{"formula": "amorphous gallium-zinc oxide (1:5 Ga:Zn)", "case": "Zn atom (bonded to 5 O and 1 H; to 5 O without the defect; 1.71 Å from the defect) at interstitial H (charge -1; as H on metal; nearest metals Zn at 1.6 Å, Zn at 1.7 Å, Zn at 2.7 Å, Zn at 2.9 Å and Zn at 3.0 Å)", "xc": "r²SCAN", "remark": "such values missed their lab check; a learned potential made the glass; usually not the lowest form at this charge; includes a lasting rearrangement of the glass", "⁶⁷Zn C_Q [MHz]": -12.4, "quadrupolar asymmetry parameter ηQ": 0.66}
{"formula": "amorphous indium-zinc oxide (1:2 In:Zn)", "case": "Zn atom (bonded to 3 O; to 4 O without the defect; 2.41 Å from the defect) at an O vacancy holding one H (charge +1; as H on metal; the missing O was bonded to 4 Zn; nearest metals Zn at 1.9 Å, Zn at 1.9 Å, Zn at 2.4 Å, Zn at 3.1 Å and Zn at 3.2 Å)", "xc": "HSE06 on r2SCAN geometries", "remark": "such values missed their lab check; a learned potential made the glass", "⁶⁷Zn C_Q [MHz]": 52.4}